Simulation summary

[PBEsol (partly with r2SCAN force constants) + T-matrix and Boltzmann transport] cubic BAs [F-43m], Sb on As's site, neutral (remark: the same calculation in r2SCAN missed its lab check): 300 K lattice thermal conductivity at a defect density of 1E17 cm-3 = 1240 W/m·K, κ_ph (T = 300 K, n_def = 1 × 10¹⁸ cm⁻³) = 1150 W/m·K, phonon contribution to the thermal conductivity at 300 K with 1 × 10¹⁹ defects per cm³ = 695 W/m·K, κ_L at 300 K with 1 × 10²⁰ defects/cm³ = 222 W/m·K, phononic thermal conductivity at 300 K with 1 × 10²¹ defects per cubic centimetre = 78.8 W/m·K